We ran DFT (r2SCAN) on the bcc Mo(110) / 7.1 Si atoms per nm² / bcc Mo(110) junction (listed from the bottom up, close-packed rows parallel) (remark: an idealized interface; a lower structure may exist) and found that its mean Bader charge of the interlayer's Si atoms is -0.53 e and its shortest Si-Mo distance is 2.64 Å.
We ran DFT (r2SCAN) on the fcc Cu(111) junction with an Si areal density of 12 × 10¹⁸ m⁻² between the two Cu leads (layers listed bottom-up, with close-packed rows aligned and the two leads in twin orientation) (remark: an idealized interface; a lower structure may exist) and found that its mean Bader charge of the interlayer's Si atoms is 0.08 e and its shortest Si-Cu distance is 2.45 Å.